Computed values

We ran r²SCAN on KBe2BO3F2 in R-3c (for T = 300 K) and found that its κ_lat is 3.7 W/mK, its phonon thermal conductivity of the isotopically pure crystal is 3.8 W/mK, its κ_L at 100 nm grain size is 3.5 W/mK, its lattice contribution to the thermal diffusivity is 1.7 mm²/s and its heat-capacity-weighted relative anharmonic linewidth (% of phonon frequency) is 3.9. In experiments on KBe2BO3F2 (R32), the thermal conductivity is 2.5 W/(m K) (single crystal). When TeS in P1 (for T = 300 K) is calculated with r2SCAN+rVV10, the κ_lat is 1.5 W/mK, the phonon thermal conductivity of the isotopically pure crystal is 1.5 W/mK, the κ_L at 100 nm grain size is 1.1 W/mK, the lattice contribution to the thermal diffusivity is 1.1 mm²/s, the heat capacity at constant volume (C_v) is 1.36 MJ/(m³ K) and the heat-capacity-weighted relative anharmonic linewidth (% of phonon frequency) is 2.9. When Ca11(CN2)2N6 in P42/mnm (at 300 K) is calculated with r²SCAN, the lattice thermal conductivity (κ_l) along [100] is 1.4 W/mK and the lattice thermal conductivity along the b axis is 1.4 W/mK. We ran r²SCAN on MgH2Se2O8 in P21/c (at 300 K) and found that its κ_lat is 2.4 W/mK, its phonon thermal conductivity of the isotopically pure crystal is 2.4 W/mK, its κ_L at 100 nm grain size is 2.0 W/mK, its lattice contribution to the thermal diffusivity is 1.1 mm²/s and its heat-capacity-weighted relative anharmonic linewidth (% of phonon frequency) is 3.1. When Cr2Al3Y3O12 in Ia-3d (for T = 300 K) is calculated with r2SCAN+U, the κ_lat is 10 W/mK, the κ_L at 100 nm grain size is 4.9 W/mK and the lattice contribution to the thermal diffusivity is 3.8 mm²/s. When HgNH2Cl in Pmma (for T = 300 K) is calculated with r2SCAN+rVV10, the lattice thermal conductivity along the b axis is 1.1 W/mK and the lattice thermal conductivity along the c axis is 1.2 W/mK. We ran r²SCAN on ziesite (V2Cu2O7) (for T = 300 K) and found that its lattice thermal conductivity (κ_l) along [100] is 1.9 W/mK, its lattice thermal conductivity along the b axis is 2.6 W/mK and its lattice thermal conductivity along the c axis is 3.2 W/mK. We ran r²SCAN on NbP4O12 in C2/c (for T = 600 K) and found that its κ_lat is 1.7 W/mK, its phonon thermal conductivity of the isotopically pure crystal is 1.7 W/mK, its κ_L at 100 nm grain size is 1.5 W/mK, its lattice contribution to the thermal diffusivity is 0.63 mm²/s and its heat-capacity-weighted relative anharmonic linewidth (% of phonon frequency) is 4.4.